Calculated properties

We ran DFT-PBEsol on wz-ZnO with a cation-site Ca concentration of 50% (fully relaxed Zn24Ca24O48 supercell, one special quasi-random structure) (remark: the same calculation in r2SCAN+rVV10 missed its lab check) and found that its optical permittivity perpendicular to c is 3.94 and its optical permittivity along c is 3.98.
We ran r2SCAN+rVV10 on wurtzite GaN co-doped with Mg (8.33% of cation sites) and Si (8.33% of cation sites) ((0001) film, in-plane biaxial strain +2%, a single quasi-random Ga40Mg4Si4N48 configuration) (remark: this method missed its lab check) and found that its optical permittivity perpendicular to c is 5.37 and its optical permittivity along c is 5.40.